Crystal & Symmetry & System & experiment & Functional & Result \\
\hline
AlB2-type B$_2$Zr & - & 7.5 GPa & B2Zr (P6/mmm) at ambient pressure: shear modulus 225 GPa (ceramic), Young's modulus 500 GPa (298 K, common value for TiB2, B2Zr and HfB2); B2Zr (hexagonal, P6/mmm) at ambient pressure: C11 568 GPa, C12 57 GPa, C13 121 GPa & PBEsol & electronic density of states near the Fermi level (within about 0.2 eV) 0.100 states/eV per atom; G$_{VRH}$ 260.2 GPa; Hill Young's modulus E$_H$ 595.8 GPa; elastic stiffness c11 634.3 GPa; elastic stiffness c12 71.33 GPa; elastic stiffness c13 152.9 GPa \\
NiCuAl2 & P4/mmm & - & - & PBEsol & electronic density of states near the Fermi level (within about 0.2 eV) 0.226 states/eV per atom; avg. Fermi velocity v$_F$ 8.752 10⁵ m/s; G$_{VRH}$ 70.06 GPa; Hill Young's modulus E$_H$ 182.3 GPa; elastic stiffness c11 200.2 GPa; elastic stiffness c12 130.0 GPa \\
NiZr$_2$ & I4/mcm & 6 GPa & - & LDA (VWN) & electronic density of states near the Fermi level (within about 0.2 eV) 0.975 states/eV per atom \\
Cu$_2$La & P6/mmm & - & - & r²SCAN & electronic density of states near the Fermi level (within about 0.2 eV) 0.585 states/eV per atom; avg. Fermi velocity v$_F$ 5.695 10⁵ m/s; Drude plasma energy ħω_p averaged over directions 5.259 eV; ab-plane unscreened plasma frequency 5.643 eV; free-carrier plasma energy in the c direction 4.391 eV; mean ρ$_0$ × λ over crystal directions 11.35 10⁻¹⁶ Ω m² \\